Computed values

Q: What does DFT-r2SCAN give for NaMnVO5 (Pmn21)?
A: The magnetic moment is 0.4 μB/atom.

Q: What does GW (G0W0 from PBE) give for monoclinic Sn4SSeTe2 (Pm, #6) (+0.8% biaxial strain in the (001) plane)?
A: The calculated smallest direct gap is 1.187 eV.